DFT results

[r2SCAN+rVV10] tetragonal Y₄Se₇ (221) in P4̄b2: surface energy σ = 0.74 J/m^2
[r2SCAN] monoclinic BaRhF₅ (112̄) in C2/c: surface energy σ = 0.43 J/m^2
[r2SCAN+rVV10] tetragonal GaSb₂Te (310) in P4/mmm: surface energy σ = 0.46 J/m^2
[r2SCAN+rVV10] kesterite-type Cu₂ZnGeTe₄ (123): surface energy σ = 0.57 J/m^2